Formula & Symmetry & Theory & Result \\
\hline
PuTa3O10 & No. 70 & r2SCAN meta-GGA & shortest Pu–O bond length 1.82 Å; shortest Ta–O bond length 1.83 Å \\
CaGeBr4 & No. 12 & r2SCAN+rVV10 & shortest Ge–Br bond length 2.81 Å; shortest Ca–Br bond length 2.87 Å \\
YZr5 & No. 189 & r2SCAN meta-GGA & dNN(Zr–Zr) 3.19 Å; shortest Y–Zr bond length 3.29 Å \\
In(NO3)3·5H2O & No. 15 & r2SCAN+rVV10 & shortest H–O bond length 0.97 Å; shortest N–O bond length 1.22 Å; shortest In–O bond length 2.15 Å \\
Y4Ir2Zn & R-3m & r2SCAN meta-GGA & shortest Y–Ir bond length 2.91 Å; shortest Y–Zn bond length 3.01 Å \\
Hf3CAs & No. 63 & r2SCAN meta-GGA & shortest Hf–C bond length 2.26 Å; shortest Hf–As bond length 2.70 Å \\
Sc4PtAu2Zn & No. 166 & r2SCAN meta-GGA & shortest Sc–Au bond length 2.80 Å; shortest Sc–Pt bond length 2.80 Å; shortest Sc–Zn bond length 2.94 Å \\
Li4Au2InAl & No. 115 & r2SCAN meta-GGA & shortest Au–Al bond length 2.65 Å; shortest Li–Au bond length 2.65 Å; dNN(Li–Li) 2.69 Å; shortest Li–In bond length 2.80 Å \\